crystal  case  theory  remark  result
hydrogenated amorphous silicon carbide (SiC:H) with 42% H (modelled as Si40C44H60)  one CO molecule, at one cell's lowest site, centred 2.84 Å from the nearest atom of the undisturbed glass, closest contact O to H 2.60 Å, at rest  r2SCAN+rVV10  the glass is a bond-switching model; for the intact gas, which may also react with the glass  harmonic wavenumber of the guest with the glass held still (highest mode) 2160 cm-1; harmonic wavenumber of the guest with the glass held still (2nd highest mode) 120 cm-1; harmonic wavenumber of the guest with the glass held still (3rd highest mode) 70 cm-1; harmonic wavenumber of the guest with the glass held still (4th highest mode) 70 cm-1; harmonic wavenumber of the guest with the glass held still (5th highest mode) 50 cm-1; harmonic wavenumber of the guest with the glass held still (6th highest mode) 50 cm-1
an isolated pair of neutral Ca and Os atoms  lowest electronic state found, head-on collision, by centre-of-mass energy  scalar-relativistic Hartree-Fock  not checked against measurements  distance of closest approach (at 300 eV) 0.849 Å; distance of closest approach (at 1000 eV) 0.620 Å; distance of closest approach (at 3000 eV) 0.4399 Å
a-SiOC (9 at.% C, H-free, Si$_{42}$C$_{10}$O$_{64}$ supercell)  one NH3 molecule, one amorphous cell, at its Si9C2O7 ring bottleneck, nearest atom 1.57 Å from the center in the gas-free matrix, minimum penetrant–matrix distance H–O 1.70 Å  r2SCAN+rVV10  the glass is a bond-switching model; for the intact gas, which may also react with the glass  length of the hop over the barrier 4.2 Å; largest net move of an atom of the glass in the hop over the barrier 0.6 Å; barrier of that single hop from its shallower side (at coarser settings) 0.91 eV; barrier of that single hop from its deeper side (at coarser settings) 1.80 eV
gaseous GaCl2(NH2)  name: amidodichlorogallium  r2SCAN-D4//ωB97X-D3(BJ)  not checked against measurements  adiabatic ionization energy 9.64 eV; adiabatic electron affinity 1.25 eV; anion vertical detachment energy 2.74 eV
adsorbate-free Ru(0001)  Hf atom (bonded to 10 C and 2 Cl, and to Ru of the surface) of intact adsorbed HfCp2Cl2, coverage 0.99 × 10¹⁴ cm⁻²  PBEsol ΔSCF on r2SCAN+rVV10 geometries  its lab check passed, but had no case like this; its calibration, in a metal, may not carry over; at best metastable, as a reacted form is lower; less sure for a transition metal in a compound  core-level Hf 4f7/2 binding energy (from the Fermi level, calibrated to one measured line) 15.98 eV
I–Tl pair (neutral atoms, isolated)  pair energy minus the sum of the isolated-atom energies, lowest state found  scalar-relativistic Hartree-Fock  not checked against measurements  interaction energy (0.9 Å apart) 598.8 eV; interaction energy (1 Å apart) 381.0 eV; interaction energy (1.1 Å apart) 244.4 eV
gas-phase dissociation TeH(tBu) → Te(tBu) + H  -  ωB97M-V//ωB97X-D3(BJ)  not checked against measurements  bond dissociation energy at 0 K 2.70 eV
gaseous Ni(N(CH3)2)Cp  -  PBE0-D3(BJ)//ωB97X-D3(BJ)  the singlet is spin-contaminated, so the true gap may be twice this  energy of the singlet relative to the triplet 34.5 kJ/mol